Calculated properties

| Formula | Space group | System | Theory | Remark | Result |
|---|---|---|---|---|---|
| Sc$_{5}$Sn$_{3}$ | P6$_{3}$/mcm, #193 | crystal structure from r2SCAN | HSE06 + Boltzmann transport with a constant relaxation time | the same calculation in r2SCAN missed its lab check on Hall coefficients for a constant mean free path; a component's sign depends on the scattering that is assumed | low-field ordinary Hall constant at 295 K for a field applied along the a direction (positive if hole-like) -3.34 ×10⁻¹⁰ m³/C; R$_{H}$ (ordinary, B → 0, B ∥ c, T = 295 K, negative if electron-like) 6.00 ×10⁻¹⁰ m³/C; orientationally averaged weak-field ordinary Hall coefficient at 295 K -0.226 ×10⁻¹⁰ m³/C |
| YPt$_{2}$Si | Pnma, #62 | crystal structure from r²SCAN, lattice constants ordered c < b < a | r2SCAN+SOC + Boltzmann transport with a constant mean free path | the same calculation in r2SCAN missed its lab check | low-field ordinary Hall constant at 295 K for a field applied along the a direction (positive if hole-like) -2.17 ×10⁻¹⁰ m³/C; ordinary Hall coefficient for B ∥ b and ω$_{cτ}$ ≪ 1 at 295 K (R$_{H}$ < 0 for electrons) -8.48 ×10⁻¹⁰ m³/C; R$_{H}$ (ordinary, B → 0, B ∥ c, T = 295 K, negative if electron-like) -5.10 ×10⁻¹⁰ m³/C; orientationally averaged weak-field ordinary Hall coefficient at 295 K -5.25 ×10⁻¹⁰ m³/C |
| platinum digermanide | Pnnm, #58 | r²SCAN geometry, c < a < b setting | r2SCAN + Boltzmann transport with a constant relaxation time | this method missed its lab check on Hall coefficients for a constant mean free path | low-field ordinary Hall constant at 295 K for a field applied along the a direction (positive if hole-like) 6.91 ×10⁻¹⁰ m³/C; ordinary Hall coefficient for B ∥ b and ω$_{cτ}$ ≪ 1 at 295 K (R$_{H}$ < 0 for electrons) 4.52 ×10⁻¹⁰ m³/C; R$_{H}$ (ordinary, B → 0, B ∥ c, T = 295 K, negative if electron-like) 4.87 ×10⁻¹⁰ m³/C; orientationally averaged weak-field ordinary Hall coefficient at 295 K 5.44 ×10⁻¹⁰ m³/C |
| BiPdTe | P2$_{1}$3, #198 | crystal structure from r2SCAN | r2SCAN + Boltzmann transport with a constant mean free path | this method missed its lab check; without dispersion, so weakly bound layers or chains may lie too far apart; the mean Hall coefficient's sign depends on the scattering that is assumed; the bands' parts of the mean Hall coefficient nearly cancel, so unequal scattering could change even its sign | low-field ordinary Hall constant at 295 K (positive if hole-like) 1.70 ×10⁻¹⁰ m³/C |
| HfMoSi | Pnma | r2SCAN structure, axes b < a < c | LAK + Boltzmann transport with a constant mean free path | the same calculation in r2SCAN missed its lab check; a component's sign depends on the scattering that is assumed | low-field ordinary Hall constant at 295 K for a field applied along the a direction (positive if hole-like) 2.88 ×10⁻¹⁰ m³/C; ordinary Hall coefficient for B ∥ b and ω$_{cτ}$ ≪ 1 at 295 K (R$_{H}$ < 0 for electrons) -5.20 ×10⁻¹⁰ m³/C; R$_{H}$ (ordinary, B → 0, B ∥ c, T = 295 K, negative if electron-like) 3.87 ×10⁻¹⁰ m³/C; orientationally averaged weak-field ordinary Hall coefficient at 295 K 0.517 ×10⁻¹⁰ m³/C |
| NiAs-type nickel bismuthide | P6$_{3}$/mmc, #194 | - | RPBE + Boltzmann transport with electron-phonon scattering | the same calculation in r2SCAN missed its lab check on Hall coefficients for a constant mean free path | low-field ordinary Hall constant at 295 K for a field applied along the a direction (positive if hole-like) -0.854 ×10⁻¹⁰ m³/C; R$_{H}$ (ordinary, B → 0, B ∥ c, T = 295 K, negative if electron-like) -1.58 ×10⁻¹⁰ m³/C; orientationally averaged weak-field ordinary Hall coefficient at 295 K -1.09 ×10⁻¹⁰ m³/C; 295 K Hall mobility calculated from directional means (phonon scattering only) 9.8 cm² V⁻¹ s⁻¹ |
| Ba5Ga5Pb | P-6m2 | r2SCAN structure | PBEsol + Boltzmann transport with a constant mean free path | the same calculation in r2SCAN missed its lab check; may not be converged | low-field ordinary Hall constant at 295 K for a field applied along the a direction (positive if hole-like) 18.9 ×10⁻¹⁰ m³/C; R$_{H}$ (ordinary, B → 0, B ∥ c, T = 295 K, negative if electron-like) -5.22 ×10⁻¹⁰ m³/C; orientationally averaged weak-field ordinary Hall coefficient at 295 K 10.9 ×10⁻¹⁰ m³/C |
| Au$_{2}$Al | Pnma, #62 | r2SCAN-relaxed structure, b < a < c | LAK + Boltzmann transport with a constant relaxation time | the same calculation in r2SCAN missed its lab check on Hall coefficients for a constant mean free path | low-field ordinary Hall constant at 295 K for a field applied along the a direction (positive if hole-like) 0.920 ×10⁻¹⁰ m³/C; ordinary Hall coefficient for B ∥ b and ω$_{cτ}$ ≪ 1 at 295 K (R$_{H}$ < 0 for electrons) 0.362 ×10⁻¹⁰ m³/C; R$_{H}$ (ordinary, B → 0, B ∥ c, T = 295 K, negative if electron-like) 2.70 ×10⁻¹⁰ m³/C; orientationally averaged weak-field ordinary Hall coefficient at 295 K 1.33 ×10⁻¹⁰ m³/C |